Relaxed structures from a DFT study of AsH3 adsorbed on bare In0.5Ga0.5As(110)

They can include metastable forms and reference structures, such as a clean host or a free molecule. Learned potentials proposed many of the starting structures, and made any amorphous part.

A slab (As31Ga15H3In15), relaxed in r2SCAN+rVV10 with the first 24 atoms held:
64
Lattice="10.1604 0 0 -0.0606 14.3474 0 0 0 26" pbc="T T F"
As 9.29 2.441 5
As 2.495 7.223 5.001
As 5.863 12.005 5.002
As 2.868 0.101 5.187
As 6.235 4.884 5.186
As 9.6 9.665 5.185
In 0.324 0.246 5.726
In 3.692 5.027 5.726
In 7.057 9.808 5.729
Ga 7.025 2.679 5.833
Ga 0.23 7.46 5.834
Ga 3.598 12.243 5.835
As 5.894 1.146 7.337
In 0.028 3.471 7.277
As 9.26 5.927 7.338
In 3.393 8.253 7.279
As 2.467 10.711 7.339
In 6.761 13.036 7.279
Ga 3.418 1.101 7.382
Ga 6.785 5.884 7.382
Ga -0.008 10.668 7.379
As 2.648 3.445 7.492
As 6.013 8.226 7.495
As 9.381 13.01 7.493
As 5.926 4.764 9.436
As 9.294 9.55 9.434
As 2.501 14.335 9.44
In 6.847 2.305 9.488
As 9.472 2.273 9.533
Ga 3.441 4.684 9.488
In 0.053 7.092 9.483
As 2.678 7.052 9.535
Ga 6.81 9.476 9.482
As 6.041 11.838 9.534
In 3.416 11.877 9.487
Ga 0.018 14.258 9.485
As 2.535 3.514 11.479
As 5.901 8.301 11.47
As 9.279 13.102 11.471
As 6.068 1.021 11.637
Ga 0.07 3.447 11.595
As 9.441 5.797 11.625
Ga 3.435 8.242 11.588
As 2.645 10.587 11.637
Ga 6.82 13.03 11.576
In 3.436 1.054 11.707
In 6.815 5.846 11.689
In 0.017 10.646 11.682
Ga 7.137 2.604 13.138
Ga 0.338 7.374 13.129
Ga 3.689 12.179 13.146
In 3.67 5.038 13.236
In 7.036 9.817 13.228
In 0.218 0.176 13.381
As 9.477 2.605 13.779
As 2.678 7.384 13.783
As 6.045 12.161 13.766
As 6.14 4.656 13.964
As 9.506 9.429 13.953
As 2.702 14.22 13.973
As 9.153 13.276 15.702
H 8.855 11.808 15.832
H 7.9 13.806 16.338
H 10.042 13.394 16.914

A slab (As31Ga15H3In15), relaxed in r2SCAN+rVV10 with the first 24 atoms held:
64
Lattice="10.1604 0 0 -0.0606 14.3474 0 0 0 26" pbc="T T F"
As 9.29 2.441 5
As 2.495 7.223 5.001
As 5.863 12.005 5.002
As 2.868 0.101 5.187
As 6.235 4.884 5.186
As 9.6 9.665 5.185
In 0.324 0.246 5.726
In 3.692 5.027 5.726
In 7.057 9.808 5.729
Ga 7.025 2.679 5.833
Ga 0.23 7.46 5.834
Ga 3.598 12.243 5.835
As 5.894 1.146 7.337
In 0.028 3.471 7.277
As 9.26 5.927 7.338
In 3.393 8.253 7.279
As 2.467 10.711 7.339
In 6.761 13.036 7.279
Ga 3.418 1.101 7.382
Ga 6.785 5.884 7.382
Ga -0.008 10.668 7.379
As 2.648 3.445 7.492
As 6.013 8.226 7.495
As 9.381 13.01 7.493
As 5.927 4.77 9.437
As 9.293 9.547 9.435
As 2.498 14.333 9.438
In 6.853 2.317 9.479
As 9.476 2.274 9.536
Ga 3.445 4.687 9.486
In 0.047 7.085 9.491
As 2.674 7.051 9.534
Ga 6.808 9.47 9.486
As 6.045 11.835 9.533
In 3.421 11.878 9.482
Ga 0.013 14.257 9.486
As 2.542 3.523 11.48
As 5.904 8.295 11.473
As 9.267 13.089 11.481
As 6.088 1.034 11.611
Ga 0.076 3.452 11.597
As 9.428 5.793 11.639
Ga 3.44 8.236 11.586
As 2.641 10.579 11.623
Ga 6.796 13.039 11.576
In 3.468 1.07 11.682
In 6.798 5.827 11.708
In 0.016 10.633 11.687
Ga 0.334 7.378 13.133
Ga 3.697 12.156 13.125
In 0.307 0.267 13.239
In 7.043 9.811 13.232
Ga 7.08 2.477 13.324
In 3.673 5.038 13.255
As 9.495 2.607 13.785
As 2.677 7.386 13.781
As 6.039 12.155 13.765
As 6.137 4.654 13.98
As 9.511 9.436 13.965
As 2.714 14.207 13.951
As 6.476 1.199 15.551
H 5.122 0.608 15.832
H 7.33 0.082 16.081
H 6.573 2.116 16.742

A slab (As31Ga15H3In15), relaxed in r2SCAN+rVV10 with the first 24 atoms held:
64
Lattice="10.1604 0 0 -0.0606 14.3474 0 0 0 26" pbc="T T F"
As 9.29 2.441 5
As 2.495 7.223 5.001
As 5.863 12.005 5.002
As 2.868 0.101 5.187
As 6.235 4.884 5.186
As 9.6 9.665 5.185
In 0.324 0.246 5.726
In 3.692 5.027 5.726
In 7.057 9.808 5.729
Ga 7.025 2.679 5.833
Ga 0.23 7.46 5.834
Ga 3.598 12.243 5.835
As 5.894 1.146 7.337
In 0.028 3.471 7.277
As 9.26 5.927 7.338
In 3.393 8.253 7.279
As 2.467 10.711 7.339
In 6.761 13.036 7.279
Ga 3.418 1.101 7.382
Ga 6.785 5.884 7.382
Ga -0.008 10.668 7.379
As 2.648 3.445 7.492
As 6.013 8.226 7.495
As 9.381 13.01 7.493
As 5.926 4.764 9.435
As 9.293 9.551 9.434
As 2.501 14.335 9.44
In 6.847 2.304 9.488
As 9.472 2.273 9.533
Ga 3.44 4.686 9.487
In 0.053 7.094 9.482
As 2.677 7.054 9.536
Ga 6.808 9.477 9.481
As 6.04 11.84 9.534
In 3.415 11.876 9.489
Ga 0.018 14.257 9.487
As 2.535 3.516 11.479
As 5.897 8.303 11.468
As 9.279 13.101 11.475
As 6.069 1.022 11.639
Ga 0.071 3.448 11.593
As 9.439 5.797 11.621
Ga 3.432 8.245 11.588
As 2.642 10.59 11.641
Ga 6.819 13.031 11.578
In 3.438 1.057 11.704
In 6.814 5.849 11.686
In 0.014 10.643 11.683
Ga 7.137 2.613 13.133
Ga 0.338 7.368 13.129
Ga 3.691 12.179 13.149
In 3.669 5.044 13.234
In 7.03 9.822 13.225
In 0.227 0.185 13.375
As 9.476 2.609 13.777
As 2.677 7.388 13.784
As 6.046 12.167 13.77
As 6.138 4.663 13.964
As 9.498 9.42 13.951
As 2.709 14.226 13.972
As 9.195 13.288 15.703
H 9.008 11.8 15.83
H 7.895 13.726 16.315
H 10.051 13.476 16.928

A slab (As31Ga15H3In15), relaxed in r2SCAN+rVV10 with the first 24 atoms held:
64
Lattice="10.1604 0 0 -0.0606 14.3474 0 0 0 26" pbc="T T F"
As 9.29 2.441 5
As 2.495 7.223 5.001
As 5.863 12.005 5.002
As 2.868 0.101 5.187
As 6.235 4.884 5.186
As 9.6 9.665 5.185
In 0.324 0.246 5.726
In 3.692 5.027 5.726
In 7.057 9.808 5.729
Ga 7.025 2.679 5.833
Ga 0.23 7.46 5.834
Ga 3.598 12.243 5.835
As 5.894 1.146 7.337
In 0.028 3.471 7.277
As 9.26 5.927 7.338
In 3.393 8.253 7.279
As 2.467 10.711 7.339
In 6.761 13.036 7.279
Ga 3.418 1.101 7.382
Ga 6.785 5.884 7.382
Ga -0.008 10.668 7.379
As 2.648 3.445 7.492
As 6.013 8.226 7.495
As 9.381 13.01 7.493
As 5.928 4.769 9.438
As 9.294 9.549 9.435
As 2.499 14.333 9.437
In 6.846 2.311 9.484
As 9.471 2.274 9.535
Ga 3.444 4.694 9.482
In 0.053 7.089 9.487
As 2.678 7.057 9.535
Ga 6.809 9.469 9.488
As 6.046 11.836 9.535
In 3.421 11.876 9.485
Ga 0.015 14.257 9.484
As 2.544 3.536 11.471
As 5.905 8.301 11.481
As 9.271 13.088 11.477
As 6.067 1.018 11.629
Ga 0.081 3.461 11.586
As 9.438 5.803 11.637
Ga 3.439 8.237 11.593
As 2.646 10.583 11.63
Ga 6.805 13.023 11.59
In 3.441 1.076 11.688
In 6.81 5.842 11.7
In 0.02 10.632 11.689
Ga 7.114 2.602 13.136
Ga 0.342 7.388 13.136
Ga 3.704 12.164 13.133
In 0.306 0.257 13.245
In 7.039 9.825 13.241
In 3.635 5.007 13.316
As 9.46 2.597 13.774
As 2.684 7.391 13.784
As 6.046 12.17 13.785
As 6.139 4.653 13.97
As 9.509 9.439 13.966
As 2.717 14.218 13.965
H 2.543 3.146 14.627
H 1.569 4.794 15.7
As 2.143 3.438 16.071
H 3.505 4.049 16.381
